Simulation summary

[r2SCAN+rVV10] amorphous SiO2 with 4.1×10¹⁴ OH/cm², reaction O-H* + WCl5 → O-WCl4* + HCl at a full inhibitor layer of bis(dimethylamino)dimethylsilane (bound by SiMe2(NMe2)2 + H* → SiC4H12N* + C2H7N; 2.1 per nm²), cell footprint 1.45 nm² (remark: an unconfirmed saddle; one patch of a glass that a learned potential made; the slab has a lower form): d(H–Cl) of the reacting pair at the TS = 1.30 angstrom, d(W–O) of the reacting pair at the TS = 1.87 angstrom, shortest reacting O–H distance at the TS (of 3) = 0.96 angstrom, longest reacting O–H distance at the TS (of 3) = 3.55 angstrom, d(W–Cl) of the reacting pair at the TS = 2.65 angstrom